First-principles data

WP<sub>2</sub>O<sub>7</sub> [#4] was studied in r2SCAN+U, where its elastic constant (C11) equals 150 GPa, its elastic constant (C12) equals 50.8 GPa, its elastic constant (C13) equals 51.2 GPa, its elastic constant (C22) equals 114 GPa, its elastic constant (C23) equals 78.4 GPa and its elastic constant (C33) equals 94.4 GPa.
Within r²SCAN, Ru5GeSi4 [P4/mmm] is found to have an absorption of a small sphere in water (400 to 700 nm) of 11 μm²/μm³ and an absorption of a small sphere in water (700 to 1350 nm) of 9.5 μm²/μm³.
Within r2SCAN+rVV10, C<sub>18</sub>H<sub>16</sub>Cl<sub>2</sub>N<sub>2</sub>O<sub>2</sub> [#2] is found to have a hole mass (along a) of 2.8 m_e.
calcium zirconate [#62] was studied in r2SCAN + SOC, where its valence spin splitting equals 0.00 meV, its valence spin splitting coefficient α equals 0.00 eV Å, its conduction spin splitting equals 0.00 meV and its conduction spin splitting coefficient α equals 0.00 eV Å.
Within r²SCAN, Pd3Pt4Al2 [C2/m] is found to have an elastic constant (C44) of 90.5 GPa, an elastic constant (C55) of 47.5 GPa, an elastic constant (C66) of 79.1 GPa, an elastic constant (C15) of 21.5 GPa, an elastic constant (C25) of 10.6 GPa and an elastic constant (C35) of -30.9 GPa.
Within r²SCAN, TaNiRhIr [#47] is found to have a magnetisation of 0.14 T and a spin polarisation at Fermi level of -43 %.
Within r²SCAN, TiTaMoCo [#216] is found to have a mean Bader basin volume (Ti) of 9.8 Å³, a mean Bader basin volume (Ta) of 15.6 Å³, a mean Bader basin volume (Mo) of 19.0 Å³ and a mean Bader basin volume (Co) of 15.3 Å³.
Within r2SCAN+rVV10, BaTeSe3 [P21/m] is found to have a volume of 31.5 Å³/atom.
RuCuSn4 [I4/mcm] was studied in r²SCAN, where its absorption of a small sphere in water (400 to 700 nm) equals 8.5 μm²/μm³ and its absorption of a small sphere in water (700 to 1350 nm) equals 4.0 μm²/μm³.
Within r2SCAN+U, SrLa<sub>2</sub>Mn<sub>3</sub>O<sub>9</sub> [#165] is found to have an electrons per atom (filled shells, La 5d) of 1.1, a band centre from the Fermi level (filled shells, La 5d) of -4.15 eV, an electrons per atom (filled shells, La 4f) of 0.2, a band centre from the Fermi level (filled shells, La 4f) of -3.25 eV, an electrons per atom (filled shells, Mn 3d) of 4.9 and a band centre from the Fermi level (filled shells, Mn 3d) of -4.52 eV.
Within r2SCAN+rVV10, K<sub>2</sub>MgU<sub>2</sub>Te<sub>6</sub> [#12] is found to have a mean Bader basin volume (K) of 23.0 Å³, a mean Bader basin volume (Mg) of 7.2 Å³, a mean Bader basin volume (U) of 22.7 Å³ and a mean Bader basin volume (Te) of 50.4 Å³.
SiTeSe [#12] was studied in r2SCAN+rVV10, where its states at Fermi level with spin-orbit coupling equals 0.40 per eV per atom.